Calculated properties

We ran r²SCAN+rVV10 on Na<sub>2</sub>U<sub>2</sub>PuSe<sub>6</sub> (#12) and found that its average Na Bader charge is 0.86 e, its average U Bader charge is 1.92 e, its average Pu Bader charge is 1.72 e and its average Se Bader charge is -1.21 e.